First-principles data

r²SCAN gives Zn2CrN3 (100) (space group Cmc21) a surface energy of 1.22 J/m².
r²SCAN predicts that LiMgSc5V2N8 (space group P2/m) has a magnetic moment of 0.00 μB per atom.
r²SCAN gives Zn3Mo2N4 (space group P3m1) an energy above competing phases of 16 meV/atom.
r²SCAN predicts that Fe2NiPt (100) (space group P4/mmm) has a surface energy of 2.28 J/m².
r²SCAN+rVV10 gives Ir2WO7 (space group P21/c) (remark: the magnetic order is undecided) a largest atomic moment of 0.25 μB, a magnetisation of 0.00 T, a size of the spin polarisation at Fermi level of 0.00 % and a lead of parallel spins over the best other order of -1 meV per magnetic atom.
HSE predicts that Al4TaNb3O16 (space group P2) has a computed band gap of 4.26 eV.
GGA-PBEsol predicts that HfCoPd2 (space group P4/mmm) has a formation energy of -0.59 eV per atom.
r²SCAN+rVV10 predicts that Ni2Sb2Te5 (space group P3m1) has a computed band gap of 0.00 eV.
r²SCAN+U predicts that CuMg2NiO4 (space group I4/mcm) has a density of 5.25 g/cm³.
r²SCAN predicts that Be4SiN4 (010) (space group Pmm2) (remark: may be polar) has a surface energy of 3.00 J/m².
r²SCAN gives L21 Fe2VSi (110) a work function of 4.63 eV.
r²SCAN gives Ca4MgPdSi2 (211) (space group I4/mcm) a work function of 2.48 eV.
r²SCAN gives Mg4Co2Pd5Sb4 (space group P-42m) a computed band gap of 0.00 eV.
r²SCAN+rVV10 predicts that H2Si2CO3 (space group R3m) has a density of 1.78 g/cm³, an energy above competing phases of 42 meV/atom and a cohesive energy of 5.62 eV/atom.
r²SCAN gives Y2AgCuO4 (space group R-3m) a density of 5.39 g/cm³, an energy above competing phases of 76 meV/atom and a cohesive energy of 5.83 eV/atom.
r²SCAN+U+rVV10 gives Cs4MnCl6 (space group R-3c) (remark: the magnetic order is undecided) a magnetic moment of 0.00 μB per atom.